- reaction Ir(MeCp)(chd)* → Ir(cyclo[CH2CHCHCHCHCH])(MeCp)* + H* on Ir(111), chd: 1,3-cyclohexadiene: harmonic transition-state theory on r2SCAN+rVV10//rev-vdW-DF2 (remark: the same calculation in rev-vdW-DF2 missed its lab check on barriers) base-10 logarithm of the forward reaction rate constant in s⁻¹ at 200 °C 7.4, base-10 logarithm of the forward reaction rate constant in s⁻¹ at 300 °C 8.5, base-10 logarithm of the forward reaction rate constant in s⁻¹ at 400 °C 9.3, log10 of the reverse rate constant in s⁻¹ at 300 °C, per site at unit coverages -18.6, base-10 logarithm of the reactive sticking coefficient at 300 °C 0.0
- a-TiO<sub>2</sub> with a surface OH coverage of 4.1 per nm², reaction [C5H6N]* + Ru(tmm)(CO)3 → [C5H6N]Ru(tmm)(CO)2* + CO (Ru(tmm)(CO)3 = tricarbonyl(trimethylenemethane)ruthenium) at a full inhibitor layer of pyridine (bound by pyridine + H* → C5H6N*; 1.4 per nm²), cell footprint 1.46 nm²: optB88-vdW//r2SCAN+rVV10 (remark: not checked against measurements; from a constrained structure, not a true saddle; one patch of a glass that a learned potential made; the reference layer relaxed to a lower form) transition-state energy referenced to the reactants at infinite separation 1.58 eV, activation energy E<sub>a</sub> referenced to the adsorbed state 2.44 eV
- gas-phase reaction SiMe3(NSi2H6) → SiMe3 + NSi2H6, NSi2H6: disilylamido: a collision-limit estimate on ωB97M(2)//PBE0-D3(BJ) (remark: not checked against measurements) log10(k∞,max/s⁻¹) at 200 °C -34.4, log10(k∞,max/s⁻¹) at 300 °C -24.9, log10(k∞,max/s⁻¹) at 400 °C -18.3
- decomposition of adsorbed MoO(CH<sub>2</sub>CHCHCH<sub>2</sub>) to adsorbed MoO and adsorbed CH<sub>2</sub>CHCHCH<sub>2</sub> on the Mo(110) surface: r2SCAN+rVV10//rev-vdW-DF2 (remark: the same calculation in rev-vdW-DF2 missed its lab check; close to its periodic image, so may depend on the cell's size) intrinsic activation energy of the surface step, from the adsorbed reactant 1.05 eV
- amorphous SiO2 with 4.1 OH per nm², reaction [C4H10O3P]* + Ru(dmbd)(CO)3 → [C4H10O3P]Ru(dmbd)(CO)2* + CO (Ru(dmbd)(CO)3 = tricarbonyl(2,3-dimethylbutadiene)ruthenium) at a full inhibitor layer of butylphosphonic acid (bound by BuPO3H2 + OH* → PC4H10O3* + H2O; 3.4 per nm²), less one molecule per cell,, 1.45 nm² cell: HSE06-D3(BJ)//r2SCAN+rVV10 (remark: not checked against measurements; one patch of a glass that a learned potential made; the reference layer relaxed to a lower form; the slab has a lower form) final-state energy with products adsorbed, relative to reactants at infinite separation 0.65 eV, ΔE<sub>r</sub> for non-interacting reactants going to non-interacting products 0.87 eV
- amorphous indium gallium zinc oxide with an atomic ratio of In:Ga:Zn = 5:1:3, O atom (bonded to 3 In and 1 Ga; 2.84 Å from the defect) at an O vacancy (charge +2; the missing O was bonded to 1 In, 1 Ga and 2 Zn; nearest metals Zn at 2.0 Å, Zn at 2.3 Å, In at 2.6 Å, Ga at 2.9 Å and Ga at 3.2 Å): HSE06 on r2SCAN geometries (remark: such values missed their lab check; a learned potential made the glass; includes a lasting rearrangement of the glass; the sign means little, as η is near 1) nuclear quadrupole coupling constant C_Q of ¹⁷O 2.64 MHz
- ZnInGaO4 [R3m], interstitial Au: r2SCAN with HSE06 band edges (remark: a further charge may be stable; a lower state may be missing; the guest may have taken a host atom's site) most positive thermodynamically stable charge state 3 e
- amorphous HfO2 with 6.7 OH per nm², reaction O-H* + Hf(NMe2)4 → O-Hf(NMe2)3* + HNMe2 (Hf(NMe2)4 = tetrakis(dimethylamido)hafnium) at a full inhibitor layer of pivalic acid (bound by tBuCOOH + OH* → C5H9O2* + H2O; 3.3 per nm²), less one molecule per cell,, 1.19 nm² cell, gas at 10 Pa: transition-state theory on ωB97M-V//r2SCAN+rVV10 (remark: not checked against measurements; one patch of a glass that a learned potential made; with estimated vibrations) base-10 logarithm of the per-site net rate in s⁻¹ at 150 °C, assuming no competing reactions -5.2, base-10 logarithm of the per-site net rate in s⁻¹ at 250 °C, assuming no competing reactions -5.6, base-10 logarithm of the per-site net rate in s⁻¹ at 350 °C, assuming no competing reactions -5.9
- CH<sub>3</sub>* on Rh(211): detailed balance with unit sticking on optB88-vdW//rev-vdW-DF2 (remark: the same calculation in rev-vdW-DF2 missed its lab check on binding energies) log10 of the rate constant for desorption in s⁻¹ at 200 °C -7.9, log10 of the rate constant for desorption in s⁻¹ at 300 °C -3.7, log10 of the rate constant for desorption in s⁻¹ at 400 °C -0.8
- shorted SrRuO<sub>3</sub>(001)/PbTiO<sub>3</sub>(001)/SrRuO<sub>3</sub>(001) MFM stack (tetragonal P4mm ferroelectric, SrO electrode termination), 17 cation planes thick, ending in TiO2, at -2% biaxial strain, cubic perovskite SrRuO3 strained to fit the film, abrupt single-domain model, at the interface that the polarization points toward: r2SCAN+rVV10 (remark: not checked against measurements) number of contacts from film Ti to electrode Sr, normalized by interface area 27.7 per nm², shortest Ti(film)–Sr(electrode) distance 3.41 Å, average Ti(film)–Sr(electrode) contact distance 3.41 Å
- a-Al<sub>2</sub>O<sub>3</sub> with a surface OH coverage of 7.2 per nm², reaction O-H* + Hf(NEtMe)4 → O-Hf(NEtMe)3* + HNEtMe (Hf(NEtMe)4 = tetrakis(ethylmethylamido)hafnium), surface cell area 2.22 nm², p = 10 Pa: transition-state theory on HSE06-D3(BJ)//r2SCAN+rVV10 (remark: r2SCAN+rVV10 missed its lab check on sticking probabilities; an upper limit; includes a surface proton's move; no saddle was found; one patch of a glass that a learned potential made; the slab has a lower form; with estimated vibrations) base-10 logarithm of the per-site net rate in s⁻¹ at 150 °C, assuming no competing reactions 4.1, base-10 logarithm of the per-site net rate in s⁻¹ at 250 °C, assuming no competing reactions 4.1, base-10 logarithm of the per-site net rate in s⁻¹ at 350 °C, assuming no competing reactions 4.0, base-10 logarithm of the per-site net rate in s⁻¹ at 450 °C, assuming no competing reactions 4.0
- Al3Sc [Pm-3m], He trapped at a vacancy of Al, He next to 8 Al and 4 Sc, including the vacancy's formation, He taken from He gas, removed Al referred to the pure element: PBEsol on rescaled r2SCAN geometries (remark: not checked against measurements) heat of solution without zero-point correction 2.83 eV, ZPE-corrected solution energy (ZPE from r2SCAN) 2.90 eV
- the gas-phase dissociative electron attachment e⁻ + SbHMe → SbH⁻ + CH3: r2SCAN-D4//ωB97X-D3(BJ) (remark: not checked against measurements) minimum energy thermochemically required for the reaction at 0 K 0.82 eV
- 4H-SiC, B–B defect pair (BC–BC), 4H polytype, charge +1, spin 1/2, on the quasi-cubic site of C and the quasi-cubic site of C, about C1 symmetry, nucleus: C with 4 Si at 1.88 to 1.90 Å, 2.97 Å from the atom with the most spin: r2SCAN on HSE06 geometries (remark: probably depends on the cell's size; in a test radical the isotropic part was over 25% off the all-electron value) isotropic ¹³C hyperfine coupling constant 24.9 MHz, anisotropic ¹³C HFC A<sub>aniso</sub> (A∥ = A<sub>iso</sub> + 2A_aniso) 11.0 MHz
- gaseous Nb(NtBu)Cl2⁻, triplet, anion of: (tert-butylimido)dichloroniobium: r2SCAN-D4//ωB97X-D3(BJ) (remark: the singlet is spin-contaminated, so the true gap may differ much; a ground state's spin is unsure) singlet energy relative to the triplet (without ZPE) 0.08 eV
- gas-phase reaction BMe2I → BMe2 + I: a collision-limit estimate on ωB97M-V//PBE0-D3(BJ) (remark: not checked against measurements) log10(k∞,max/s⁻¹) at 200 °C -22.1, log10(k∞,max/s⁻¹) at 300 °C -15.3, log10(k∞,max/s⁻¹) at 400 °C -10.6
- gas-phase reaction Ta(NtBu)(NMe2)3 + HF → Ta(NtBu)F(NMe2)2 + HNMe2: PBE0-D3(BJ) (remark: not checked against measurements) heat of reaction at 298 K (ΔH, negative if exothermic) -85.9 kJ/mol, ΔS of reaction at T = 298 K and p = 1 bar 39 J/(mol K)
- wz-GaN:Ca,Hf with 8.33% Ca and 8.33% Hf as percentages of all cation sites, zero stress, single Ga<sub>40</sub>Ca<sub>4</sub>Hf<sub>4</sub>N<sub>48</sub> SQS, homogeneous polarization switching via the nonpolar h-BN-like phase: r2SCAN meta-GGA (remark: the same calculation in r2SCAN+rVV10 missed its lab check; real films switch at far lower fields) intrinsic E<sub>c</sub> from the steepest slope of the path (forward) 32.6 MV/cm, homogeneous-switching coercive field from the path's steepest slope, backward 28.8 MV/cm
- clean Cu(111) vs. a-Si<sub>3</sub>N<sub>4</sub> bearing 4.3 NH<sub>2</sub>/nm² and 4.3 NH/nm², initial uptake of tetrakis(tert-butoxo)hafnium after the inhibitor acetylacetone (enol) (100 Pa; a full layer wherever it stays), p<sub>precursor</sub> = 10 Pa: transition-state theory on rev-vdW-DF2//r2SCAN+rVV10 (no better than guessing on published processes) (remark: this method missed its lab check on sticking probabilities; first steps on ideal surfaces, not a film's selectivity; one patch of a glass that a learned potential made; the limits are for a further step that takes 1 s or no time; the slab has a lower form; this approach missed its lab check on selectivity; uptake on Cu(111) may be too high) minimum log10 ratio of the uptake rate on Cu(111) to that on Si<sub>3</sub>N<sub>4</sub> at 250 °C -3.2, minimum log10 ratio of the uptake rate on Cu(111) to that on Si<sub>3</sub>N<sub>4</sub> at 350 °C -4.1, upper limit of log10 of the uptake rate on Cu(111) over that on Si<sub>3</sub>N<sub>4</sub> at 250 °C -0.3, upper limit of log10 of the uptake rate on Cu(111) over that on Si<sub>3</sub>N<sub>4</sub> at 350 °C 0.2
- gaseous [W(OMe)5]2: PBE0-D3(BJ) (remark: a ground state's spin is unsure) dipole moment 0.01 D, highest occupied molecular orbital eigenvalue, ε<sub>HOMO</sub> -4.75 eV, calculated E<sub>LUMO</sub> − E<sub>HOMO</sub> 3.36 eV, zero-point vibrational energy (ZPVE) 1108.6 kJ/mol, entropy at 298 K and standard pressure 904 J/(mol K), harmonic frequency of the mode with the highest IR intensity 1111 1/cm
- amorphous Ga-Zn oxide (Ga:Zn = 2:1), O atom (bonded to 1 Ga and 3 Zn at 1.97 to 2.26 Å), defect-free, quenched sample 2: r2SCAN with semicore states (remark: such values missed their lab check; a learned potential made the glass) nuclear quadrupole coupling constant C_Q of ¹⁷O 2.87 MHz
- bixbyite In2O3 [Ia-3], vacancy of In, charge 0, spin 1/2, on the In site with 6 O at a mean 2.19 Å, about C2 symmetry, nucleus: In with 6 O at 2.10 to 2.31 Å, 4.47 Å from the atom with the most spin, mean of 2 alike: PBEsol on HSE06 geometries NQCC of ¹¹⁵In 176 MHz, atomic spin population (Voronoi partitioning) 0.000 electrons
- surface decomposition of SiHBr<sub>3</sub>* to SiHBr<sub>2</sub>* + Br* on the Si termination of NbSi<sub>2</sub>(10-12): harmonic transition-state theory on r2SCAN+rVV10//rev-vdW-DF2 (remark: the same calculation in rev-vdW-DF2 missed its lab check on barriers; a lower path, on which other bonds change too, may exist; further bonds break past the saddle) base-10 logarithm of the forward reaction rate constant in s⁻¹ at 200 °C 9.1, base-10 logarithm of the forward reaction rate constant in s⁻¹ at 300 °C 9.6, base-10 logarithm of the forward reaction rate constant in s⁻¹ at 400 °C 10.0, log10 of the reverse rate constant in s⁻¹ at 300 °C, per site at unit coverages -1.8, base-10 logarithm of the reactive sticking coefficient at 300 °C -3.3
- amorphous In-Ga-Zn oxide (In:Ga:Zn = 2:1:1), In atom (bonded to 5 O; 3.80 Å from the defect) at interstitial H (charge +1; as a hydroxyl; nearest metals In at 2.6 Å, In at 2.8 Å, Ga at 2.8 Å, In at 2.9 Å and Ga at 3.1 Å): r2SCAN meta-GGA (remark: not checked against measurements; a learned potential made the glass; without the cell's charged background, about 0.2 eV higher per unit of positive charge; with the core hole its sign may differ) In 1s XPS binding energy shift (initial-state approximation) referenced to the mean of all In sites in the defect-free film 0.14 eV, In 1s binding energy shift without final-state effects, relative to the same atom in the absence of the defect 0.14 eV
- reaction N2* → 2 N* on Si-terminated MnP-type RhSi(011) (axes b < a < c): rev-vdW-DF2 (remark: a much lower path may exist) N–N distance at the transition state (breaking bond) 2.10 Å, imaginary frequency of the transition state (magnitude, rigid slab) 354 1/cm, q<sub>ads</sub>(TS), net Bader charge -2.30 e, change in forward activation energy on including zero-point energy -0.02 eV
- S at the Σ13 (431)[-111] symmetric tilt grain boundary in fcc Cu, substituting for Cu, 3.07 solute atoms per nm²: r2SCAN meta-GGA minimum S–Cu separation 2.26 Å, Bader charge on the sulfur solute -0.81 e, expansion normal to the boundary relative to the clean boundary 0.04 Å
- initially bare Ru(10-10), after adsorbing 26.2 O per nm², reaction H2O(g) → O(surface) + H2(g), 0.92 nm² cell: rev-vdW-DF2//r2SCAN+rVV10 (remark: r2SCAN+rVV10 missed its lab check; a rebuilt layer, which a real surface needn't reach; r2SCAN+rVV10's magnetism here may be an artefact) mean energy change of the reaction on going from zero to this coverage 0.63 eV
- gaseous SnMeCl, name: chloro(methyl)tin: ωB97M-V without VV10//ωB97X-D3(BJ) dipole moment 2.90 D
- Si(111) with a monolayer of Br (one on each outermost Si atom), etch step (*Si)3SiBr + HF(g) → (*Si)3SiF + HBr(g) (HF replacing Br), computational cell spanning 1.15 nm² in the surface plane: RPBE//r2SCAN+rVV10 (remark: r2SCAN+rVV10 missed its lab check on barriers; a higher saddle may lie on the way) forward barrier from the adsorbed state 2.01 eV, ΔE‡ measured from the separated reactants 2.00 eV, E<sub>a</sub>,rev (from adsorbed products) 2.50 eV
- gas-phase dissociation SnMeEt⁺ → SnEt⁺ + CH3: ωB97M-V//ωB97X-D3(BJ) (remark: not checked against measurements) reaction energy for dissociation at 0 K 1.54 eV
- AlN(10-10) surface with every topmost Al capped by one NH<sub>2</sub> and every topmost N by one H, C atom (in C2H7AlN; bonded to 3 H and C) of the adsorbed product of the step N-AlEt2* + NH3 → N-AlEt(NH2)* + C2H6 (earlier: AlEt3 monomer binds at N-H and loses Et as C2H6), adsorbate coverage of 1.08 per nm²: r2SCAN ΔSCF on r2SCAN+rVV10 geometries (remark: not checked against measurements; the product may have lower forms) C 1s chemical shift ΔE<sub>b</sub> against C with 3 H and one C as neighbours in a free triethylaluminium (TEAl) molecule -1.18 eV, initial-state part of the C 1s shift (relative to C bonded to 3 H and C in gaseous AlEt3) -0.14 eV, final-state (screening) part of the C 1s shift (relative to C bonded to 3 H and C in gaseous AlEt3) -1.04 eV
- loss of CO from Mo(CO)5 to give Mo(CO)4 in the gas phase: PBE0-D3(BJ)//ωB97X-D3(BJ) (remark: not checked against measurements) BDE at 0 K 1.69 eV